DFT results

- GaTi₃N₄ (space group Pm3̄m, no. 221): DFT (r2SCAN) ΔE_f -1.38 eV per atom
- CuTaO₃ (space group R3̄c, no. 167), temperature: 300: DFT (r2SCAN) maximum directional lattice thermal conductivity at 300 K from the Boltzmann transport equation with r2SCAN 4.72 W/m-K, average lattice thermal conductivity κ_L at 300 K without isotope scattering (Boltzmann transport equation, r2SCAN) 4.33 W/m-K, proportion of heat-carrying phonon scattering due to four-phonon interactions in an r2SCAN BTE calculation at 300 K 20.3 %, phonon mean free path at which the normalized cumulative κ_L reaches 0.5 (BTE with r2SCAN, T = 300 K) 6.1 nm, κ_lat along the a axis at 300 K from the phonon Boltzmann equation in r2SCAN 4.12 W/m-K, b-axis lattice thermal conductivity at 300 K from the Boltzmann transport equation with r2SCAN 4.12 W/m-K
- InAsTe₃ (space group R3m, no. 160): r²SCAN+rVV10 theoretical density 6.40 g/cm3, formation energy with respect to competing phases 41 meV/atom, cohesive energy 2.82 eV per atom
- Mg2SeS (space group P-4m2): Slack's formula on r²SCAN+rVV10's elastic constants κ_L (Slack, 300 K) 2.7 W/m-K
- KNbWO₆ (space group Ima2, no. 46): r²SCAN+rVV10 ΔE_f -2.62 eV per atom
- stannite Ag₂CdGeSe₄ (space group I4̄2m, no. 121): DFT (r2SCAN) theoretical density 5.62 g/cm3, formation energy with respect to competing phases 10 meV/atom, cohesive energy 2.97 eV per atom
- LiSO3Cl (space group C2/m): r²SCANh high-frequency dielectric constant ε_∞ 2.14, lowest Γ-point optical vibrational wavenumber 56 cm^-1, maximum phonon frequency ω_max at Γ (with NAC) 1382 cm^-1
- Sc₄Cr₂O₉(011̄1) (space group P3̄c1, no. 165): DFT (r2SCAN) γ_surf 1.74 J m-2
- CaNdCoO₄(001) (space group I4mm, no. 107), spin-paired calculation: r²SCAN+U (remark: may be polar) γ_surf 1.28 J m-2
- KTbGeS₄ (space group P2₁, no. 4): DFT (r2SCAN) shear modulus G 16 GPa, E-modulus 39 GPa
- Mg₂CdSe₃ (space group Cc, no. 9): a model fitted to full electron-phonon transport (PBEsol, on bands fitted to HSE06's, with spin-orbit coupling) maximum p-type power factor (direction-averaged, from a model fitted to full matrix elements) 6.7 μW/(cm K²)
- D019 Fe3Ge (space group P63/mmc), (21-30) surface: DFT (r2SCAN) work function φ 4.35 eV
- TiV₂N (space group P4/nmm, no. 129): DFT (r2SCAN) ΔE_f -1.01 eV per atom
- Co₇Ni₂(310) (space group Cmcm, no. 63): DFT (r2SCAN) γ_surf 2.42 J m-2
- CaIr₂O₆ (space group P3̄1m, no. 162): hybrid DFT (HSE06) computed E_g (direct) 1.49 eV
- anti-ThCr2Si2-type Gd₂BiO₂(103): DFT (r2SCAN) γ_surf 0.82 J m-2
- Ag8Se (space group I4/mmm): r²SCAN+rVV10 bulk modulus B 104 GPa
- Cu₂SiTe₃ (space group Cc, no. 9): hybrid DFT (HSE06) computed band gap E_g 0.88 eV
- Y₂Au₂In (space group P4/mbm, no. 127): r²SCAN, from the Fermi surface average plasma frequency ω_p 3.99 eV
- Y₅ZrN₆ (space group C2/m, no. 12): r²SCAN, Reuss's bound at 300 K bulk modulus (Reuss bound) at 300 K calculated with r²SCAN 177.4 GPa
- ScInS3 (space group Cmc21): r²SCAN+rVV10 theoretical density 3.65 g/cm3, formation energy with respect to competing phases 52 meV/atom, cohesive energy 4.64 eV per atom
- monoclinic Cu₂SiS₃: Boltzmann equation in r²SCAN proportion of κ_L due to wave-like phonon tunnelling at 300 K (Boltzmann equation, r2SCAN) 3.44 %, max-to-min anisotropy ratio of the phonon thermal conductivity at 300 K from r²SCAN BTE calculations 1.20, lowest directional κ_L at 300 K (r2SCAN, phonon BTE) 4.20 W/m-K, ⟨Γ/ω⟩ (phonon BTE, r2SCAN, 300 K) 3.80 %, direction-averaged lattice contribution to the thermal conductivity at 300 K from Boltzmann transport theory at the r2SCAN level 4.52 W/m-K [expt.: thermal conductivity 1.2 W/(m K) (low-temperature allotrope, polycrystal, 298 K)]
- TlSr₄O₅ (space group I4/m, no. 87): r²SCAN+rVV10 photon-energy span of the optically clear window above the lowest-lying plasmon mode 0.53 eV, spectral width of the hyperbolic region 0.91 eV, C* (CIE L*C*h) 12, lightness index L* 55, a* value -8, color coordinate b* 9
- Y₄Zr₃O₁₂ (space group P1̄, no. 2): DFT (r2SCAN) κ_lat along the a axis at 300 K from the phonon Boltzmann equation in r2SCAN 6.36 W/m-K, b-axis lattice thermal conductivity at 300 K from the Boltzmann transport equation with r2SCAN 7.18 W/m-K, r2SCAN BTE lattice thermal conductivity along c at 300 K 5.38 W/m-K, phonon mean free path at which the normalized cumulative κ_L reaches 0.5 (BTE with r2SCAN, T = 300 K) 56.3 nm, average lattice thermal conductivity κ_L at 300 K without isotope scattering (Boltzmann transport equation, r2SCAN) 6.39 W/m-K, proportion of heat-carrying phonon scattering due to four-phonon interactions in an r2SCAN BTE calculation at 300 K 3.7 %